DFT results

crystal & space group & theory & remark & result \\
\hline
tetragonal TlGdP2O8 & I-4m2 & DFT (r2SCAN) & - & computed lowest direct bandgap 2.28 eV; computed electronic band gap E_g with SOC included 2.30 eV \\
RbPH & P1 & hybrid DFT (HSE06) & - & computed lowest direct bandgap 2.80 eV; computed electronic band gap E_g with SOC included 2.64 eV \\
Ba3GeO4 & Pmn21 & hybrid DFT (HSE06) & - & computed lowest direct bandgap 3.59 eV; computed electronic band gap E_g with SOC included 3.58 eV \\
FrCuAu2S2 & C2/m & hybrid DFT (HSE06) & - & computed lowest direct bandgap 2.60 eV; computed electronic band gap E_g with SOC included 1.99 eV; computed minimum direct band gap with spin-orbit coupling 2.48 eV \\
monoclinic YGdBr6 & C2 & hybrid DFT (HSE06) & - & computed lowest direct bandgap 4.72 eV \\
monoclinic InAg2LaF8 & P2/m & hybrid DFT (HSE06) & - & computed lowest direct bandgap 3.77 eV; computed electronic band gap E_g with SOC included 3.60 eV \\
monoclinic C18H12Br2O2 & P21 & r²SCAN+rVV10 & - & computed lowest direct bandgap 2.32 eV \\
trigonal CsAsTeO6 & P312 & hybrid DFT (HSE06) & - & computed lowest direct bandgap 5.08 eV; computed electronic band gap E_g with SOC included 4.79 eV; computed minimum direct band gap with spin-orbit coupling 5.08 eV \\
SrZrO2S & P4mm & hybrid DFT (HSE06) & - & computed lowest direct bandgap 4.63 eV; computed electronic band gap E_g with SOC included 4.09 eV \\
C18H26N2O10P2 & P-1 & hybrid DFT (HSE06) & - & computed lowest direct bandgap 4.69 eV; computed electronic band gap E_g with SOC included 4.66 eV \\
tetragonal BiInNi2Hf2 & I-42d & hybrid DFT (HSE06) & - & computed lowest direct bandgap 0.35 eV; computed electronic band gap E_g with SOC included 0.32 eV; computed minimum direct band gap with spin-orbit coupling 0.32 eV \\
rhombohedral MgCuF6 & R-3 & hybrid DFT (HSE06) & - & computed lowest direct bandgap 1.94 eV \\
monoclinic DyP5 & P21/m & hybrid DFT (HSE06) & 4f levels left out & computed lowest direct bandgap 1.36 eV \\
C15H11FO & P-1 & hybrid DFT (HSE06) & - & computed lowest direct bandgap 3.15 eV; computed electronic band gap E_g with SOC included 3.13 eV \\
triclinic Al2CdTe3Se & P1 & hybrid DFT (HSE06) & - & computed lowest direct bandgap 2.57 eV; computed electronic band gap E_g with SOC included 2.34 eV; computed minimum direct band gap with spin-orbit coupling 2.34 eV \\
La7RuCl12 & R-3 & hybrid DFT (HSE06) & - & computed lowest direct bandgap 0.39 eV \\
monoclinic Tl2SbBr5 & C2 & r²SCAN+rVV10 & - & computed lowest direct bandgap 1.67 eV; computed electronic band gap E_g with SOC included 1.51 eV \\
orthorhombic TlSO2Br & Pmmn & hybrid DFT (HSE06) & - & computed lowest direct bandgap 2.68 eV; computed electronic band gap E_g with SOC included 2.62 eV; computed minimum direct band gap with spin-orbit coupling 2.65 eV \\
monoclinic WInO4F & C2/m & hybrid DFT (HSE06) & - & computed lowest direct bandgap 6.15 eV; computed electronic band gap E_g with SOC included 6.11 eV; computed minimum direct band gap with spin-orbit coupling 6.13 eV \\
CdZnO2 & Cmc21 & hybrid DFT (HSE06) & - & computed lowest direct bandgap 1.39 eV; computed electronic band gap E_g with SOC included 1.35 eV \\
tetragonal NpInRbCl6 & P42nm & hybrid DFT (HSE06) & - & computed lowest direct bandgap 2.41 eV \\
monoclinic MoTaCa2O6 & P21/m & hybrid DFT (HSE06) & - & computed lowest direct bandgap 2.48 eV \\
orthorhombic AuRbPo & Pmma & hybrid DFT (HSE06) & - & computed lowest direct bandgap 1.39 eV; computed electronic band gap E_g with SOC included 0.93 eV; computed minimum direct band gap with spin-orbit coupling 1.08 eV \\
AgBiGe2O6 & C2/c & hybrid DFT (HSE06) & - & computed lowest direct bandgap 3.90 eV; computed electronic band gap E_g with SOC included 3.40 eV; computed minimum direct band gap with spin-orbit coupling 3.56 eV \\